Simulation summary

formula	space group	case	method	remark	result	expt.
ilmenite-type SnCdO3	-	-	evGW0@r2SCAN	-	computed bandgap energy 2.69 eV	band gap = 3.07 eV (ilmenite)
P4Te3	R-3m	-	DFT (LDA)	-	formation energy 0.19 eV per atom	-
rhombohedral Cd5MgSe6	R3	-	DFT-PBEsol	doubtful	ε_∞ (isotropic average) 7.004; n_avg (long-wavelength limit, mean over directions) 2.647	-
monoclinic SiGe5P6	Cm	-	HSE06+D3(BJ)	-	volume 20.4 Å³ per atom	-
YCu4Al2	I4/mmm	-	DFT-r2SCAN	-	electrical resistivity at 300 K 14.9 μΩ cm	-
triclinic ZnK3F6	P-1	-1.5% (001) biaxial strain	HSE03	-	E_strain 0.959 meV per atom; mean in-plane normal stress in the tension-positive convention -0.630 GPa	-
monoclinic ZnHg2Cd2Se5	Cm	+1.5% (001) biaxial strain	DFT-r2SCAN	without LO-TO splitting	highest-frequency Γ mode without LO–TO splitting 203 cm-1	-
cubic ZrHf3CN3	Pm-3m	-	DFT-HSE06	-	formation energy -1.75 eV per atom	-
Sr2OsRuFe2Si4	C222	-	DFT-PBEsol	not the ground state	volume 17.0 Å³ per atom	-
monoclinic Sc6Se3Te2O	C2/m	-	SevenNet-l3i5 (machine-learned potential)	-	volume 20.3 Å³ per atom	-
tetragonal BiCuOTe	P4/nmm	uniaxially strained by +1.5% along [100]	DFT-HSE06	-	computed bandgap energy 0.41 eV	unstrained BiCuOTe (P4/nmm): band gap = 0.4 eV (approximate value)
VGeP	I4mm	-	DFT-HSE06	-	volume 13.1 Å³ per atom	-
orthorhombic GaHg2CsSe4	I222	-	DFT-PBEsol	without LO-TO splitting	highest-frequency Γ mode without LO–TO splitting 243 cm-1	-
tetragonal NiZrSi	I4/mmm	-	DFT-r2SCAN	-	e-ph resistivity at 300 K (I ∥ ab) 31.41 μΩ cm; c-axis resistivity due to electron-phonon scattering at 300 K 13.38 μΩ cm; λ 0.381; electron mean free path (EMFP) at 300 K 6.732 nm	-
Ce2AuZnSi2	P-6m2	-	DFT-HSE06	-	max. atomic spin moment m_s 1.127 μ_B	-
rhombohedral Al2In3P2Sb3	R3m	+3% (0001) biaxial strain	GAM	-	lowest optical-branch frequency at the BZ center (negative for an imaginary mode) 32.07 cm-1	-